Computed values

Task: estimate the MACE-MPA-0 (machine-learned potential) result for FeVNb2 [No. 123].
Answer: enthalpy of mixing ΔH_mix from the P4/mmm end members Nb3Fe and V3Fe 2.856 meV/atom